First-principles data

Task: estimate the r2SCAN meta-GGA result for In on the Ga site in β-Ga₂O₃ (#12) (charge 0, on the Ga site with 6 O at 1.94 to 2.07 Å, atom: Ga with 6 O at 1.95 to 2.07 Å, 4.6 Å from the defect).
Answer: ground-state partial charge on gallium from Bader analysis 2.00 e and change in Ga Bader charge relative to the perfect crystal 0.00 e

Q: What does rev-vdW-DF2 give for the band of the symmetric C-H stretch of CH2 bonded to C and S (one mode per cell) at the reacting site after the step EtSH → SEt* + H* (EtSH dissociates at a bond to H) on clean Cu(111) surface (simulation cell of 0.9 nm²) (remark: the product may have lower forms)?
A: The mean length of the bonds involved in the stretch is 1.104 Å.